Within r2SCAN+U+rVV10, KAg2MnCl6 (P1, #1) is found to have a nearest-neighbour bond length d(Mn–Cl) of 2.51 angstrom, a nearest-neighbour bond length d(Ag–Cl) of 2.53 angstrom and a nearest-neighbour bond length d(K–Cl) of 2.98 angstrom.

ScZr9Al2 (P4/mmm) was studied in DFT-r2SCAN, where its imaginary dielectric function ε_2 (interband only) at 3 eV equals 16 and its imaginary dielectric function ε_2 (interband only) at 5 eV equals 6.9.

Within DFT-r2SCAN, C13H12O2S2 (P21, #4) is found to have a r2SCAN E_g w/o SOC of 2.77 eV.

Pu2Si2O7 (C2/m, #12) was studied in DFT-r2SCAN, where its energy above the convex hull equals 29 meV atom⁻¹, its cohesive energy per atom equals 6.51 eV per atom, its crystal density equals 7.03 g/cm³ and its energy of formation including the spin-orbit interaction equals -3.245 eV per atom.

Within DFT-r2SCAN, Ta2Pd (P4/nmm, #129) is found to have a ΔH_f of -0.27 eV per atom.

Within r2SCAN+rVV10, La2AgScSe5 (Cmc21) is found to have a nearest-neighbour bond length d(Ag–Se) of 2.52 angstrom, a nearest-neighbour bond length d(Sc–Se) of 2.61 angstrom and a nearest-neighbour bond length d(La–Se) of 3.01 angstrom.

Mn2Pd3Pt7 (Fmmm, #69) was studied in DFT-r2SCAN, where its net magnetic moment μ equals 0.00 μ_B/atom.

Within DFT-HSE06, Rb2Pu(BO3)2 (R-3m, #166) is found to have a calculated electronic band gap of 2.80 eV.

Within DFT-r2SCAN, Sc5Ir2Ga5 (Immm) is found to have a σ_abs/V for a small spherical nanoparticle in water at λ = 400–700 nm of 14 μm²/μm³ and a σ_abs/V for a small spherical nanoparticle in water at λ = 700–1350 nm of 4.8 μm²/μm³.

TaCoRhPd (Pmmm, #47) was studied in DFT-r2SCAN, where its nearest-neighbour bond length d(Co–Pd) equals 2.67 angstrom and its nearest-neighbour bond length d(Ta–Rh) equals 2.67 angstrom.

Within r2SCAN+rVV10, Tl2Ag2USe4 (C2/m, #12) is found to have a nearest-neighbour bond length d(Ag–Se) of 2.62 angstrom, a nearest-neighbour bond length d(U–Se) of 2.85 angstrom and a nearest-neighbour bond length d(Tl–Se) of 3.29 angstrom.

KS3 (P21/c, #14) was studied in r2SCAN+SOC, where its spin-orbit-induced spin splitting in the valence band equals 0.00 meV, its valence-band spin-splitting strength α_v equals 0.00 eV Å, its spin-orbit-induced spin splitting in the conduction band equals 0.00 meV and its conduction-band spin-splitting coefficient α equals 0.00 eV Å.